Q: What does r²SCAN+rVV10 give for a neutral Mg vacancy in Mg3In2Se6 (R-3m) (Mg-rich)?
A: The formation enthalpy is 4.76 eV.

Task: estimate the DFT-r2SCAN result for a neutral N vacancy in HfZr2N4 (Pnma) (N-rich).
Answer: formation enthalpy 1.29 eV

Q: What does r²SCAN+U give for a neutral oxygen monovacancy in Ni10SnGeO8(BO3)4 (P2_1/m, No. 11) (oxygen-rich environment)?
A: The formation enthalpy is 4.46 eV.

Task: estimate the DFT-r2SCAN result for a neutral lanthanum monovacancy in La2Au (Pnma, No. 62) (lanthanum-rich environment).
Answer: formation enthalpy 1.42 eV

Q: What does r²SCAN+rVV10 give for a neutral bismuth monovacancy in CsAg2BiS3 (P2_1/c, No. 14) (bismuth-rich environment)?
A: The formation enthalpy is 3.28 eV.

Q: What does DFT-r2SCAN give for a neutral lanthanum monovacancy in La2HgO4 (C2/m, No. 12) (lanthanum-rich environment)?
A: The formation enthalpy is 12.65 eV.

Q: What does DFT (LDA) give for a neutral copper monovacancy in La2Cu2Ag (Cmmm, No. 65) (copper-rich environment)?
A: The formation enthalpy is 0.73 eV.

Task: estimate the DFT-r2SCAN result for a neutral nitrogen monovacancy in HfTi3N4 (R-3m, No. 166) (nitrogen-rich environment).
Answer: formation enthalpy 3.02 eV

Q: What does DFT-r2SCAN give for a neutral nitrogen monovacancy in Y3CdN (Imma, No. 74) (nitrogen-rich environment)?
A: The formation enthalpy is 4.59 eV.

Q: What does DFT-r2SCAN give for a neutral oxygen monovacancy in wakefieldite (YVO4) (oxygen-rich environment)?
A: The formation enthalpy is 5.69 eV.

Q: What does DFT-r2SCAN give for a neutral Ag vacancy in AgCdGaTe3 (Cm) (Ag-rich)?
A: The formation enthalpy is 0.33 eV.

Task: estimate the DFT-r2SCAN result for a neutral cadmium monovacancy in KCdAs (P4/nmm, No. 129) (cadmium-rich environment).
Answer: formation enthalpy 1.59 eV

Q: What does DFT-r2SCAN give for a neutral carbon monovacancy in Mo2Cr3C2 (C2/m, No. 12) (carbon-rich environment)?
A: The formation enthalpy is 1.29 eV.

Q: What does r²SCAN+rVV10 give for a neutral cadmium monovacancy in Cd4GeSe6 (Cc, No. 9) (cadmium-rich environment)?
A: The formation enthalpy is 3.03 eV.

Task: estimate the DFT-r2SCAN result for a neutral O vacancy in ScTaO4 (Pbcn) (O-rich).
Answer: formation enthalpy 6.89 eV

Q: What does DFT-r2SCAN give for a neutral oxygen monovacancy in Zn3Ru4O12 (Im-3, No. 204) (oxygen-rich environment)?
A: The formation enthalpy is 3.38 eV.

Q: What does r²SCAN+rVV10 give for a neutral Ag vacancy in Rb2AgNbTe4 (Fddd) (Ag-rich)?
A: The formation enthalpy is 1.31 eV.

Task: estimate the r²SCAN+U result for a neutral O vacancy in Cu2NiSiO5 (C2/m) (O-rich).
Answer: formation enthalpy 3.02 eV

Q: What does r²SCAN+U give for a neutral vanadium monovacancy in perovskite MnVO3 (vanadium-rich environment)?
A: The formation enthalpy is 5.23 eV.

Q: What does DFT-r2SCAN give for a neutral cadmium monovacancy in KAu2Cd4 (P4_2/mnm, No. 136) (cadmium-rich environment)?
A: The formation enthalpy is 0.98 eV.

Task: estimate the DFT-r2SCAN result for a neutral oxygen monovacancy in corundum-type Mg4Ta2O9 (oxygen-rich environment).
Answer: formation enthalpy 6.44 eV

Task: estimate the DFT-r2SCAN result for a neutral oxygen monovacancy in Ba3Ti3O8 (Cmmm, No. 65) (oxygen-rich environment).
Answer: formation enthalpy 5.89 eV

Q: What does r²SCAN+U give for a neutral manganese monovacancy in NaLi2MnO4 (Pmn2_1, No. 31) (manganese-rich environment)?
A: The formation enthalpy is 8.78 eV.

Task: estimate the DFT-r2SCAN result for a neutral Pr vacancy in PrIr2Si (I41/amd) (Pr-rich).
Answer: formation enthalpy 5.15 eV